{"formula": "C10H8Br2Cl2P2Pt", "sg": "P-1", "xc": "HSE06+D3(BJ)", "remark": "doubtful", "effective mass of electrons [m_0]": 1.03}
{"formula": "C32H22O2", "sg": "P21/c", "case": "at 2 GPa", "xc": "SCC-DFTB+LJ (tight binding)", "remark": "doubtful", "effective mass of electrons [m_0]": 5.87}
{"formula": "MgZn5O6", "sg": "C222", "xc": "r²SCAN", "remark": "doubtful: the pseudopotential, basis or grid may have caused an error", "effective mass of electrons [m_0]": 0.23}
{"formula": "Ag2SiSeTe2", "sg": "Cmc21", "case": "+1.6% biaxial strain parallel to (100), zero out-of-plane strain", "xc": "r²SCAN", "effective mass of electrons [m_0]": 0.12}